First-principles data

substitutional S on Si site 12 (7 Ti neighbors) in the amorphous Ti₀.₅₀Si₀.₅₀ contact film on Si (sample 13) / r²SCAN / dopant-induced volume change: 1.26 Å³ / energy retained once the dopant has been removed: -0.00058 eV / size of the volume change retained after the dopant is taken out: 0.73 Å³
sample 17 of the Si/amorphous Ti₀.₅₀Si₀.₅₀ junction with Si replaced by B at site 10 of the film (neighbour shell of 6 Ti and 1 Si) / r²SCAN / dopant-induced volume change: -7.74 Å³ / energy retained once the dopant has been removed: 0.00042 eV / size of the volume change retained after the dopant is taken out: 0.062 Å³
In for Ge in plane 3 (site 4, with 1 Ti, 1 Ge and 3 Si as neighbours) at a contact of amorphous Ti0.33(Si,Ge)0.67 on Si0.5Ge0.5, sample 4 / r²SCAN / dopant-induced volume change: 6.50 Å³ / energy retained once the dopant has been removed: 0.00042 eV / size of the volume change retained after the dopant is taken out: 0.081 Å³
B for Si in plane 1 (site 2, with 2 Ti, 2 Ge and 2 Si as neighbours) at a contact of amorphous Ti0.33(Si,Ge)0.67 on Si0.5Ge0.5, sample 4 / r²SCAN / dopant-induced volume change: -8.47 Å³ / energy retained once the dopant has been removed: 0.00058 eV / size of the volume change retained after the dopant is taken out: 0.13 Å³
Al-for-Si substitution in layer 1 of a-Ti₀.₆₂Si₀.₃₈/Si interface sample 2 (site 2, NN: 3 Ti + 4 Si) / r²SCAN / dopant-induced volume change: 2.98 Å³ / energy retained once the dopant has been removed: 0.00070 eV / size of the volume change retained after the dopant is taken out: 0.19 Å³
Sb in place of Ge in the film of an a-Ti₀.₅₀(Si,Ge)0.50-on-Si₀.₅Ge₀.₅ contact (site 5 of wide sample 9, coordination 2 Ti + 2 Ge + 2 Si) / r²SCAN / dopant-induced volume change: 5.48 Å³ / energy retained once the dopant has been removed: 0.0012 eV / size of the volume change retained after the dopant is taken out: 0.064 Å³
a-Ti₀.₃₃Si₀.₆₇/Si (contact sample 4, dopant: P_Si, plane 3, site 1, NN: 4 Si) / r²SCAN / dopant-induced volume change: -3.43 Å³ / energy retained once the dopant has been removed: 5e-05 eV / size of the volume change retained after the dopant is taken out: 0.24 Å³
amorphous Ti₀.₅₀(Si,Ge)0.50 contact to Si₀.₅Ge₀.₅ with As substituted for Ge at film site 24 (neighbours: 7 Ti, wide sample 6) / r²SCAN / dopant-induced volume change: 0.621 Å³ / energy retained once the dopant has been removed: 0.00095 eV / size of the volume change retained after the dopant is taken out: 0.51 Å³
a-Ni₀.₅₀Si₀.₅₀/Si (contact sample 3, dopant: Se_Si, plane 1, site 1, NN: 4 Si) / r²SCAN / dopant-induced volume change: 5.57 Å³ / energy retained once the dopant has been removed: 0.0015 eV / size of the volume change retained after the dopant is taken out: 0.41 Å³
substitutional Ga on Si site 10 (5 Pt neighbors) in the amorphous Pt₀.₅₀Si₀.₅₀ contact film on Si (sample 3) / r²SCAN / dopant-induced volume change: 0.752 Å³ / energy retained once the dopant has been removed: 0.00067 eV / size of the volume change retained after the dopant is taken out: 0.0079 Å³
C-for-Si substitution in layer 1 of a-Y₀.₃₃Si₀.₆₇/Si interface sample 2 (site 3, NN: 2 Y + 3 Si) / r²SCAN / dopant-induced volume change: -12.0 Å³ / energy retained once the dopant has been removed: 0.0012 eV / size of the volume change retained after the dopant is taken out: 0.96 Å³
Sb for Si in the film (site 10, with 4 Ti and 3 Si as neighbours) at a contact of amorphous Ti0.50Si0.50 on Si, wide sample 10 / r²SCAN / dopant-induced volume change: 9.01 Å³ / energy retained once the dopant has been removed: 0.00024 eV / size of the volume change retained after the dopant is taken out: 0.028 Å³
substitutional Ga on Si site 1 (1 Ge and 3 Si neighbors) in layer 3 of the a-Ti₀.₅₀(Si,Ge)0.50/Si₀.₅Ge₀.₅ interface (sample 13) / r²SCAN / dopant-induced volume change: 0.0320 Å³ / energy retained once the dopant has been removed: 0.0010 eV / size of the volume change retained after the dopant is taken out: 0.13 Å³
a-Co₀.₅₀Si₀.₅₀/Si (contact sample 2, dopant: Se_Si, plane 2, site 1, NN: 4 Si) / r²SCAN / dopant-induced volume change: 3.93 Å³ / energy retained once the dopant has been removed: 8e-05 eV / size of the volume change retained after the dopant is taken out: 0.074 Å³
Se substituting for Ge in plane 3 at the interface of amorphous Ti₀.₆₂(Si,Ge)0.38 on Si₀.₅Ge₀.₅ (site 3, with 1 Ti, 1 Ge and 2 Si neighbors, sample 3) / r²SCAN / dopant-induced volume change: 0.783 Å³ / energy retained once the dopant has been removed: 0.00025 eV / size of the volume change retained after the dopant is taken out: 0.21 Å³
sample 21 of the junction between amorphous Ti₀.₅₀(Si,Ge)0.50 and the underlying Si₀.₅Ge₀.₅ with one P atom in an interstice of the film (site 2, coordination shell of 2 Ti, 3 Ge and 2 Si) / r²SCAN / dopant-induced volume change: 17.1 Å³ / energy retained once the dopant has been removed: 0.00012 eV / size of the volume change retained after the dopant is taken out: 0.11 Å³